Calculated properties

Formula	Space group	Functional	Result
CePt3Al5	Pnma	DFT (r2SCAN)	per-atom electron population of the occupied Ce(5d) states 2.2; cerium 5d band centre (filled states only, Fermi level at zero) -2.69 eV; per-atom electron population of the occupied Ce(4f) states 1.1; cerium 4f band centre (filled states only, Fermi level at zero) -0.36 eV; per-atom electron population of the occupied Pt(5d) states 9.0; platinum 5d band centre (filled states only, Fermi level at zero) -4.24 eV
strontium iridium indium germanide (Sr₃IrIn₃Ge₂)	P-62m	DFT (r2SCAN)	per-atom electron population of the occupied Ir(5d) states 8.3; iridium 5d band centre (filled states only, Fermi level at zero) -1.83 eV; per-atom electron population of the occupied In(5s) states 1.2; indium 5s band centre (filled states only, Fermi level at zero) -5.56 eV; per-atom electron population of the occupied In(5p) states 2.2; indium 5p band centre (filled states only, Fermi level at zero) -2.76 eV
intermetallic Ti₄TaAl₅	P4/mmm	DFT (r2SCAN)	per-atom electron population of the occupied Ti(3d) states 3.0; titanium 3d band centre (filled states only, Fermi level at zero) -1.36 eV; per-atom electron population of the occupied Ta(5d) states 4.1; tantalum 5d band centre (filled states only, Fermi level at zero) -2.45 eV; per-atom electron population of the occupied Al(3p) states 2.4; aluminum 3p band centre (filled states only, Fermi level at zero) -3.12 eV
C₁₆H₁₄O₂S	P-1	r2SCAN+rVV10	per-atom electron population of the occupied S(3p) states 2.8; barycentre of the filled part of the S 3p band referenced to the valence band edge Ev -5.07 eV
C₂H₁₀N₂O₁₂S₄Zn₃	C2/c	r2SCAN+rVV10	per-atom electron population of the occupied N(2p) states 3.9; barycentre of the filled part of the N 2p band referenced to the valence band edge Ev -7.78 eV; per-atom electron population of the occupied H(1s) states 0.5; barycentre of the filled part of the H 1s band referenced to the valence band edge Ev -6.73 eV; per-atom electron population of the occupied Zn(3d) states 9.9; barycentre of the filled part of the Zn 3d band referenced to the valence band edge Ev -4.81 eV
thallium nickel aluminum fluoride (TlNiAlF₆)	P312	r2SCAN+U	per-atom electron population of the occupied Tl(6s) states 1.9; barycentre of the filled part of the Tl 6s band referenced to the valence band edge Ev -1.43 eV; per-atom electron population of the occupied Tl(6p) states 0.3; barycentre of the filled part of the Tl 6p band referenced to the valence band edge Ev -3.50 eV; per-atom electron population of the occupied Ni(3d) states 8.1; barycentre of the filled part of the Ni 3d band referenced to the valence band edge Ev -1.93 eV
intermetallic VRuBi	P4/nmm	r2SCAN+rVV10	per-atom electron population of the occupied V(3d) states 3.8; vanadium 3d band centre (filled states only, Fermi level at zero) -2.31 eV; per-atom electron population of the occupied Ru(4d) states 7.4; ruthenium 4d band centre (filled states only, Fermi level at zero) -3.05 eV; per-atom electron population of the occupied Bi(6s) states 1.8; bismuth 6s band centre (filled states only, Fermi level at zero) -11.31 eV
yttrium palladium oxide (YPd₃O₆)	Cmmm	DFT (r2SCAN)	per-atom electron population of the occupied Y(4d) states 1.1; yttrium 4d band centre (filled states only, Fermi level at zero) -4.99 eV; per-atom electron population of the occupied Pd(4d) states 8.2; palladium 4d band centre (filled states only, Fermi level at zero) -3.79 eV; per-atom electron population of the occupied O(2p) states 4.9; oxygen 2p band centre (filled states only, Fermi level at zero) -4.62 eV
intermetallic Sc₃FeRu₂	P4/mmm	DFT (r2SCAN)	per-atom electron population of the occupied Sc(3d) states 1.9; scandium 3d band centre (filled states only, Fermi level at zero) -1.85 eV; per-atom electron population of the occupied Fe(3d) states 6.6; iron 3d band centre (filled states only, Fermi level at zero) -2.66 eV; per-atom electron population of the occupied Ru(4d) states 7.6; ruthenium 4d band centre (filled states only, Fermi level at zero) -1.85 eV
C₈H₇Cl₂NO	P2₁/c	r2SCAN+rVV10	per-atom electron population of the occupied C(2p) states 2.7; barycentre of the filled part of the C 2p band referenced to the valence band edge Ev -5.00 eV; per-atom electron population of the occupied H(1s) states 0.6; barycentre of the filled part of the H 1s band referenced to the valence band edge Ev -5.67 eV; per-atom electron population of the occupied O(2p) states 4.7; barycentre of the filled part of the O 2p band referenced to the valence band edge Ev -3.07 eV
intermetallic ScPt₂	C2/m	DFT (r2SCAN)	per-atom electron population of the occupied Sc(3d) states 1.8; scandium 3d band centre (filled states only, Fermi level at zero) -3.13 eV; per-atom electron population of the occupied Pt(5d) states 9.0; platinum 5d band centre (filled states only, Fermi level at zero) -3.47 eV
intermetallic Hf₃MnIr₂	P4/mmm	DFT (r2SCAN)	per-atom electron population of the occupied Hf(5d) states 3.0; hafnium 5d band centre (filled states only, Fermi level at zero) -3.21 eV; per-atom electron population of the occupied Mn(3d) states 6.0; manganese 3d band centre (filled states only, Fermi level at zero) -1.49 eV; per-atom electron population of the occupied Ir(5d) states 7.9; iridium 5d band centre (filled states only, Fermi level at zero) -3.72 eV
barium gold aluminum germanide (BaAu₂AlGe)	P4/nmm	DFT (r2SCAN)	per-atom electron population of the occupied Ge(4s) states 1.7; germanium 4s band centre (filled states only, Fermi level at zero) -8.29 eV; per-atom electron population of the occupied Ge(4p) states 3.3; germanium 4p band centre (filled states only, Fermi level at zero) -2.79 eV
F₄MoO₂Tl₂	Ama2	DFT (r2SCAN)	per-atom electron population of the occupied O(2p) states 4.6; barycentre of the filled part of the O 2p band referenced to the valence band edge Ev -2.15 eV; per-atom electron population of the occupied F(2p) states 5.6; barycentre of the filled part of the F 2p band referenced to the valence band edge Ev -2.91 eV
La2CuAlSe5	Cmc21	DFT (r2SCAN)	per-atom electron population of the occupied Se(4p) states 4.6; barycentre of the filled part of the Se 4p band referenced to the valence band edge Ev -2.72 eV
intermetallic ZrPd₃In₂	P4/mmm	DFT (r2SCAN)	per-atom electron population of the occupied Zr(4d) states 2.8; zirconium 4d band centre (filled states only, Fermi level at zero) -2.89 eV; per-atom electron population of the occupied Pd(4d) states 9.3; palladium 4d band centre (filled states only, Fermi level at zero) -3.49 eV; per-atom electron population of the occupied In(5s) states 1.1; indium 5s band centre (filled states only, Fermi level at zero) -6.28 eV